Computed values

crystal; space group; system; theory; remark; elastic Debye temperature θD [K]
monoclinic MgLi₂SiSSe₃; No. 8; -; DFT (PBEsol); -; 264.0
orthorhombic V₂ZrTiN₄; No. 65; -; DFT (PBEsol); "not the ground state; doubtful"; 805.9
orthorhombic Ir₂NiAgAl₄; No. 65; -; hybrid DFT (HSE06); -; 388.8
ThOsH6; R-3m; -; hybrid DFT (HSE06); -; 406.4
trigonal Sr₂CaTe₃; No. 164; -; SOGGA; -; 221.1
orthorhombic AgTlTe; No. 62; -; DFT (r2SCAN); -; 128.1
InGa2Sb3; C222; -; DFT (PBEsol); -; 229.3
orthorhombic InWO₄; No. 65; -; DFT (PBEsol); -; 449.5
CuAuAl2O4; P-6m2; 1 + 1 superlattice; PET-OMat-S (machine-learned potential); -; 486.3
tetragonal Ba₂HFI₂; No. 115; -; vdW-DF2; -; 177.3
tetragonal Na₂BaSrAs₂; No. 115; -; N12; -; 195.1
tetragonal TiW; No. 129; -; DFT (PBEsol); -; 311.1